Simulation summary

NaAgPbSnCl6 (space group R3, No. 146); PET-OMat-S (machine-learned potential); B_0 19 GPa
Bi2In2S (space group R-3m, No. 166); HSE; enthalpy of formation 0.11 eV/atom
VSi (space group P213, No. 198); r²SCAN; DOS within ~0.2 eV of E_F 0.447 states/eV per atom
Ca6S5Te (space group C2/m, No. 12); HSE (remark: without LO-TO splitting); maximum zone-center phonon frequency (no LO-TO splitting) 276 cm^-1
Mo3CuAl4 (space group P4/mmm); LDA; DOS within ~0.2 eV of E_F 0.637 states/eV per atom
WRuAl (space group P3112); HISS+SOC; computed bandgap energy 0.00 eV
LaPdAgGa2 (space group I-4m2, No. 119); HSE (remark: doubtful: it relaxed to a cell whose proportions differ from the given one's by over 8%); enthalpy of formation -0.67 eV/atom
LaRuGe (space group P63/mmc, No. 194); r²SCAN; bulk resistivity at room temperature 54.1 μΩ·cm
ZrTi2Ni3Si3 (space group P3m1), on the lattice of ZrTi2Pt3Si3; PET-OMat-S (machine-learned potential) (remark: without LO-TO splitting); maximum zone-center phonon frequency (no LO-TO splitting) 276 cm^-1
Y2ZnIn (space group Fm-3m, No. 225), +1% equibiaxial strain in (110); r²SCAN; DOS within ~0.2 eV of E_F 0.644 states/eV per atom; average band velocity magnitude at E_F 3.801 10⁵ m/s; E_strain 2.064 meV atom⁻¹; half-trace of the in-plane stress tensor (compression negative) 1.326 GPa
AlBNP (space group P3m1, No. 156), at a pressure of 15 GPa; r2SCAN-L; computed direct gap E_g,dir 1.916 eV
Mn3Si (space group P63/mmc, No. 194); GGA-PBEsol (remark: not the ground state); DOS within ~0.2 eV of E_F 1.391 states/eV per atom; spin polarization near E_F 44.41 %; G_VRH 63.53 GPa; Hill-averaged Young's modulus 172.1 GPa; elastic constant C11 272.5 GPa; elastic constant C12 172.0 GPa